{"compound": "low-density amorphous structure of InGaZnO4 at 5.24 grams per cubic centimetre", "system": "O atom (bonded to 1 In, 1 Ga and 1 Zn; 3.11 Å from the defect) at an O vacancy holding one H (charge -1; as H on metal; the missing O was bonded to 2 Ga and 1 Zn; nearest metals Ga at 1.8 Å, Ga at 1.9 Å, Zn at 2.4 Å, Zn at 3.1 Å and Zn at 3.3 Å)", "method": "HSE06 on r2SCAN geometries", "remark": "such values missed their lab check; a learned potential made the glass; metals trap two of the electrons, and in HSE06 such forms are almost never as stable as charge +1", "¹⁷O NMR quadrupolar coupling parameter C_Q [MHz]": 5.36}